Calculated properties

ωB97M-V with measured sublimation enthalpies and rev-vdW-DF2's formation energy of the solid run on reaction MoF5(g) + 17/12 Si3H8(g) → MoSi2(s) + 1/4 SiF4(g) + 2 SiF2(g) + 17/3 H2(g) (remark: this method missed its lab check) finished: reaction enthalpy ΔH at T = 298 K = -6.53 eV
ωB97M-V with measured sublimation enthalpies run on reaction Ir(hfac)(CO)2(g) + Zn(C2H5)2(g) → Ir(s) + Zn(C2H5)(hfac)(g) + C2H4(g) + 2 CO(g) + 1/2 H2(g), hfac: hexafluoroacetylacetonate (remark: this method missed its lab check) finished: reaction enthalpy ΔH at T = 298 K = 0.30 eV
CCSD(T) with measured sublimation enthalpies run on WCl5(g) + 5/4 CH3OH(g) → W(s) + 5/4 CO(g) + 5 HCl(g) finished: reaction enthalpy ΔH at T = 298 K = 1.05 eV
ωB97M-V with measured sublimation enthalpies run on reaction 1/3 [CuCl]3(g) + 1/2 CH3CH2OH(g) → Cu(s) + 1/2 CH3CHO(g) + HCl(g) (remark: this method missed its lab check) finished: reaction enthalpy ΔH at T = 298 K = 0.32 eV